At the HSE06-D3(BJ)//r²SCAN+rVV10 level, the reaction O-[C6H11]* + Hf(NMe2)4 → O-Hf(NMe2)3* + [C6H11]NMe2 (Hf(NMe2)4 = tetrakis(dimethylamido)hafnium) at a full inhibitor layer of 3-hexyne (bound by hexyne + H* → C6H11*; 2.5 per nm²), less one molecule per cell, on OH-terminated amorphous HfO₂ (6.7 OH nm⁻²) (1.19 nm² cell) (remark: not checked against measurements; an unconfirmed saddle; one patch of a glass that a learned potential made) shows a transition-state energy referenced to the reactants at infinite separation of 0.29 eV and an activation barrier relative to the adsorbed state of 1.46 eV.
According to r²SCAN+rVV10 on rev-vdW-DF2 geometries, an ordered monolayer of the thiol C12H26S (R-SH → RS* + ½ H2, R = dodecyl) on bare Cu(111) surface (remark: this kind of calculation missed its lab check; without the metal adatoms that real thiolates bind) has a surface coverage that minimizes the energy per molecule (out of 3.64, 4.55 and 5.21) of 3.64 molecules/nm².
According to transition-state theory on r²SCAN+rVV10, TiCl4 adsorbed on a full inhibitor layer of acetic acid (bound by AcOH → C2H3O2* + ½ H2; 5.6 per nm²) on bare TiN(100) (1.78 nm² cell) (remark: not checked against measurements; the adsorbed precursor is ionized, so this holds only at about one per cell; with estimated vibrations) has an Arrhenius E_des for intact molecular desorption at 250 °C of 0.66 eV, a log10(A_des / s⁻¹) for molecular desorption at 250 °C of 16.2, a log10 of the rate coefficient for molecular desorption in s⁻¹ at 150 °C of 8.2, a log10 of the rate coefficient for molecular desorption in s⁻¹ at 250 °C of 9.8 and a log10 of the rate coefficient for molecular desorption in s⁻¹ at 350 °C of 10.8.
At the r²SCAN+rVV10 level, a C atom (in C6H7; bonded to 3 C, and to Ru of the surface) of reacted Pt(MeCp)Me3 (split into C2H6Pt (on Ru), C6H7 (on Ru) and CH3 (on Ru)) on clean Ru(0001) surface (coverage 0.99 per nm²) (remark: other products may be lower) shows a shortest C–C bond length of 1.44 Å, a length of the longest carbon–carbon bond of 1.50 Å, a bond length between adsorbate C and surface Ru of 2.18 Å and a height above the topmost non-hydrogen atom of the adsorbate-free surface of 2.2 Å.
At the PBE0-D3(BJ)//ωB97X-D3(BJ) level, the electron-induced cleavage of a free AlF(NH₂)₂ molecule into neutral AlF(NH₂), the NH₂⁺ fragment ion and 2 outgoing electrons (remark: not checked against measurements) shows a thermochemical onset at 0 K of 15.49 eV.
At the r²SCAN-D4//ωB97X-D3(BJ) level, the gas-phase ion-pair formation e⁻ + ZnMeEt → ZnMe⁻ + C2H5⁺ + e⁻ (remark: not checked against measurements) shows a thermochemical onset at 0 K of 10.20 eV.
According to r²SCAN-D4/SMD//B3LYP-D4 with no outer waters, the conversion of [MoO(O₂)₂(H₂O)₂] to [MoO(H₂O₂)(O₂)₂(H₂O)] in water with uptake of H₂O₂ and release of H₂O (ligand, in any protonation state: peroxide) (remark: not checked against measurements, and ωB97M-V/SMD's mean absolute error on binding constants is 8.1 log units) has a log K at 25 °C of -2.8.
According to DFT-r2SCAN, a Ga atom (bonded to 4 O; 3.82 Å from the defect) at an O vacancy holding one H (charge -1; as H on metal; the missing O was bonded to 2 Ga and 2 Zn; nearest metals Zn at 1.9 Å, Ga at 2.1 Å, Ga at 2.1 Å, Zn at 2.2 Å and Zn at 3.2 Å) in amorphous Ga-Zn oxide (Ga:Zn = 1:1) (remark: not checked against measurements; a learned potential made the glass; metals trap two of the electrons, and in HSE06 such forms are almost never as stable as charge +1; without the cell's charged background, about 0.2 eV higher per unit of positive charge; with the core hole its sign may differ) has a Ga 1s binding energy shift without final-state effects, relative to the Ga average in the defect-free film of 0.12 eV and an initial-state chemical shift of the Ga 1s XPS binding energy from the same atom's defect-free value of -0.01 eV.
According to DD-RSH-CAM, interstitial Cl in YAG (Y3Al5O12) (Ia-3d) has a shortest Cl–O bond length, q = +3 of 1.61 Å and a shortest Cl–O bond length, q = +1 of 1.63 Å.
At the HSE06 + transition-state theory with a kT/h prefactor level, O vacancy near the amorphous SiO₂/amorphous InGaZnO₄ interface (model 2) (2.1 Å into the amorphous InGaZnO4 from interface 2, total charge +1, reaction: H in the O vacancy → the vacancy + H on a nearby anion) (remark: one path at one site in one model; an end point may not be fully relaxed; may include a change elsewhere in the stack; the end differs between HSE06 and r2SCAN; not checked against measurements) shows a log10 of the backward rate constant in s⁻¹, including ZPE correction, at 125 °C of -5.7 and a log10 of the backward rate constant in s⁻¹, including ZPE correction, at 400 °C of 2.2.
At the LDA on r²SCAN+rVV10 geometries level, a free-standing (0001) film of 8 cation layers cut from α (corundum, R-3c) Ga2O3 (indexed on a 5.0 × 5.0 × 13.4 Å cell, bare) (remark: not checked against measurements) shows a surface energy γ (mean of both faces) of 1.29 J m-2, an energy relative to the bulk β (C2/m) phase of 211.1 meV per cation, an energy of the crystal that it was cut from relative to the bulk β (C2/m) phase of -6.1 meV per cation and an absolute difference in E_vac between the top and bottom surfaces of 0.00 eV.
According to rev-vdW-DF2, the band of the antisymmetric C-H stretch of CH3 bonded to C (the lower in wavenumber of 2 such; 2 modes per cell) at the reacting site after the step O-H* + Hf(MeCp)2Me(OMe) → O-Hf(MeCp)2(OMe)* + CH4 on SiO₂(101) (α-cristobalite, 4.9 single silanols/nm²) (1.6 nm² cell) (remark: not checked against measurements; the product may have lower forms) has an IR intensity per cell with the field normal to the surface of 0.4 km/mol.
According to DFT-PBEsol, wurtzite ZnO with Mg on 50% of the cation sites ((0001) film at -3% biaxial strain, one quasi-random Zn24Mg24O48 cell) (remark: not checked against measurements) has a lattice parameter a of 3.157 Å and a unit-cell edge c of 5.313 Å.
At the DD-RSH-CAM level, B_As in zincblende InAs (remark: this charge state isn't settled) shows a shortest B–In bond length, q = 0 of 2.26 Å, a distance of the B atom from the lattice site, charge 0 of 0.02 Å, a shortest B–In bond length, q = -1 of 2.27 Å, a distance of the B atom from the lattice site, charge -1 of 0.01 Å, a shortest B–In bond length, q = -2 of 2.26 Å and a distance of the B atom from the lattice site, charge -2 of 0.03 Å.
At the r²SCAN+rVV10 level, molybdenum cluster (n = 6) on a bare NiAl(110) substrate (lowest flat-lying form) shows a shortest Mo-Mo internuclear distance in the cluster of 2.19 Å, a shortest bond length to surface Ni of 2.52 Å, a sum of the Bader charges of the cluster atoms of -1.00 e, a total Hirshfeld spin moment of the cluster of 1.1 μB and an adhesion energy of the cluster to the support, without cluster relaxation energy (positive = attractive) of 13.38 eV.
According to r²SCAN with HSE06 band edges, Fᵢ in bixbyite Sc₂O₃ (in the growth that favours it most, with chemical potentials relative to the elements of -3.14 eV for F) (remark: a lower state may be missing; not checked against measurements) has a formation energy at the VBM for charge state -1 of 3.32 eV and a defect formation energy E^f for a mid-gap Fermi level of 0.47 eV.
According to a collision-limit estimate on r²SCAN-D4//PBE0-D3(BJ), the gas-phase reaction GeMe3Br → GeMe3 + Br (remark: not checked against measurements) has a maximum possible log10 k∞ at 200 °C, k∞ in s⁻¹ of -24.2, a maximum possible log10 k∞ at 300 °C, k∞ in s⁻¹ of -17.0 and a maximum possible log10 k∞ at 400 °C, k∞ in s⁻¹ of -12.0.
According to a mean-field microkinetic model on rev-vdW-DF2 (worse than guessing on published processes), thermal ALD of MoSi₂ on Si-terminated tetragonal MoSi₂(112) using MoI₄, SiH₄ and H₂ in sequence (doses: 10 Pa for 2 s then 100 Pa for 10 s then 100 Pa for 10 s, with 5 s purges) (remark: this model missed its lab check; growth from the precursor alone may be false; saturation is unsure, as dense layers rebuild the surface; no growth of MoSi2, with solid MoI2 favoured; that may be false, as this functional puts deposition too far uphill; not yet steady) has a net Mo atom uptake per ALD cycle at 100 °C of 0.012 atoms/nm² and a net Si atom uptake per ALD cycle at 100 °C of -0.011 atoms/nm².
At the r²SCAN+rVV10 level, HNEt2 adsorbed on hydroxylated α-Al2O3(0001), with 15.3 bridging OH per nm² (coverage 0.73 per nm², intact) shows a surface distortion energy of 0.07 eV, an E_def(adsorbate) of 0.05 eV, an interaction energy between the deformed adsorbate and the deformed surface of -0.85 eV and a non-local van der Waals contribution to the adsorption energy of -0.33 eV.
At the optB88-vdW//rev-vdW-DF2 level, IrO(chd) adsorbed on Ir(111) (chd: 1,3-cyclohexadiene) (remark: the same calculation in rev-vdW-DF2 missed its lab check) shows a formation energy ΔE_f with respect to solid iridium and gaseous CH₄, H₂O and H₂ of 5.91 eV.
According to r²SCAN+rVV10, one Xe atom in a-SiCN:H with 21 at.% H (modeled as Si₄₆N₃₂C₂₆H₂₈) (at one cell's lowest site, centred 1.7 Å from the nearest atom of the undisturbed glass, closest contact Xe to H 2.56 Å) (remark: not checked against measurements; the glass is a bond-switching model; bonds of the glass change; counted from a lower form of the glass) has a solution energy (relative to the free gas, negative if bound) of -0.20 eV and a ΔZPE of dissolution of 0.01 eV.
According to optB88-vdW//rev-vdW-DF2, the CCHCHCC adsorbate on the Al/Ir-terminated IrAl(110) facet (remark: the same calculation in rev-vdW-DF2 missed its lab check) has a formation energy relative to CH₄(g) and H₂(g) of 6.99 eV.
At the r²SCAN+rVV10 level, monoclinic (P21/c) Hf0.5Zr0.5O2 with Sc on 12.5% of the cation sites and compensating vacancies on 3.12% of the O sites (clamped to the polar phase's (111) plane at +2% biaxial strain, in its own lowest orientation, one quasi-random Hf14Zr14Sc4O62 cell) shows a volume per cation of 33.63 Å³ and a mean biaxial stress (tension positive) of -1.9 GPa.
At the r²SCAN+rVV10 level, H2O adsorbed on a full inhibitor layer of CF3COOH (bound by CF3COOH + NH2* → C2O2F3* + NH3; 3.4 per nm²) on a-Si₃N₄ with 4.3 NH₂/nm² and 4.3 NH/nm² (1.16 nm² cell) (remark: one patch of a glass that a learned potential made; the slab has a lower form) shows a d_min(O_molecule–H_surface) of 1.89 Å, a d_min(H_molecule–N_surface) of 2.21 Å and a total Bader charge of the adsorbed molecule of 0.00 e.